First-principles data

Calculations on HgPbK2Cl6 [No. 146] with vdW-DF2 yield a formation enthalpy of -1.5 eV per atom.
Calculations on InYAgNaI6 [No. 146] (biaxial ε∥ = -2%, (0001) plane) with hybrid DFT (HSE06) yield an average volume per atom of 40 Å^3/atom.